DFT results

Calculations on ordered Zn0.5Cd0.5S0.5Se0.25Te0.25 (Aem2) with LAK (remark: doubtful) yield a hole mass (harmonic mean over directions) of 0.492 m_e.
Calculations on C6H3Cl2NO2 (P21/m) (at 2 GPa) with PBEsol+D3 yield a hole mass (harmonic mean over directions) of 3.583 m_e.
Calculations on Mg6SeS2Te3 (P31m) (biaxially strained by +0.5% in the (0001) plane) with DFT (r2SCAN) (remark: doubtful) yield a hole mass (harmonic mean over directions) of 0.522 m_e.
Calculations on TiRuFeGe (F-43m) with r2SCAN+rVV10 yield a hole mass (harmonic mean over directions) of 0.253 m_e and a median energy of the optical transitions of 2.684 eV.
With DFT (r2SCAN), we obtain for ordered MgTe0.2Se0.8 (Immm) (biaxially strained by -1% in the (100) plane) a hole mass (harmonic mean over directions) of 0.464 m_e, an energy relative to the unstrained cell of 1.922 meV/atom and a mean in-plane stress, positive in tension of -1.418 GPa.
Calculations on Mg7S2Te5 (R3m) with DFT (r2SCAN) yield a hole mass (harmonic mean over directions) of 0.593 m_e.
With DFT (LDA), we obtain for ordered PbS0.5Se0.5 (P3m1) a hole mass (harmonic mean over directions) of 0.301 m_e.
With vdW-DF-C09, we obtain for RbKS5 (Cm) (on the lattice of RbKSe5) a hole mass (harmonic mean over directions) of 0.916 m_e.
With DFT (PBEsol), we obtain for Sr2MgO2I2 (C2/m) a hole mass (harmonic mean over directions) of 1.146 m_e, a shear modulus (Hill average) of 17.95 GPa, a Young's modulus (Hill average) of 45.96 GPa, a Poisson's ratio (Hill average) of 0.281 and a longitudinal speed of sound in a polycrystal of 3.515 km/s.
With TASK, we obtain for lithium barium orthosilicate (I-42m) (biaxially strained by +2% in the (100) plane) (remark: doubtful) a hole mass (harmonic mean over directions) of 1.319 m_e.
With WC, we obtain for Ba2TiSnO6 (P4/mmm) (shear strain of +3.6% between the [001] and [110] directions) (remark: doubtful) a hole mass (harmonic mean over directions) of 1.089 m_e.
Calculations on MgCuAlTe3 (Cm) with N12 (remark: doubtful) yield a hole mass (harmonic mean over directions) of 0.322 m_e.
Calculations on Mg2ZnO3 (I4/mmm) (+1% biaxial strain in the (100) plane) with mBJ (remark: doubtful) yield a hole mass (harmonic mean over directions) of 1.003 m_e.
With BLYP, we obtain for Sr2ZnPAs (Cmc21) a hole mass (harmonic mean over directions) of 0.288 m_e.
With r2SCAN+rVV10, we obtain for HgBr (I4/mmm) a hole mass (harmonic mean over directions) of 0.707 m_e.
Calculations on FrCrTe2 (R-3m) with TASK (remark: doubtful) yield a hole mass (harmonic mean over directions) of 0.613 m_e.